Q: What does r2SCAN+SOC give for hexagonal W2Ta in P6_3/mmc (remark: doubtful: it includes the strain energy of another functional's geometry)?
A: The formation enthalpy is 0.08 eV/atom.

Q: What does PBEsol give for a lead-for-indium substitution (Pb_In) in rhombohedral InScS2 in R-3m (1 in 7) (remark: doubtful)?
A: The net spin magnetic moment per cell is 0.332 μB and the max. atomic spin moment ms is 0.040 μB.

Q: What does SOGGA11 give for Fe8Ni2InGa3 in Pm?
A: The total magnetic moment per atom is 1.17 μ_B/atom.

Q: What does LDA give for neutral interstitial gallium (Ga_i) in monoclinic GaMg2Ge in P2_1/m (32-atom cell, from the pure elements) (remark: doubtful: it includes the strain energy of another functional's geometry)?
A: The defect formation energy is 1.16 eV.

Task: estimate the optB88-vdW result for orthorhombic Tl2RbCs3Cl10 in Pmm2 (remark: doubtful).
Answer: orientationally averaged effective hole mass (harmonic average) 2.291 m0

Task: estimate the HISS result for monoclinic Ga10Ru4CaSr in C2/m.
Answer: DOS near EF (about ±0.4 eV) 0.368 states/eV per atom

Q: What does optB88-vdW give for a neutral Nb-on-W antisite (site 1 of 2) in NbWS4 in R3m (36-atom cell, from the pure elements) (remark: doubtful: it includes the strain energy of another functional's geometry)?
A: The defect formation energy is -0.77 eV.

Task: estimate the HSE06 result for a neutral molybdenum vacancy (V_Mo) (site 3 of 7) in orthorhombic Mo13W3 in Amm2 (32-atom cell, Mo-rich) (remark: doubtful: it includes the strain energy of another functional's geometry).
Answer: defect formation energy 3.88 eV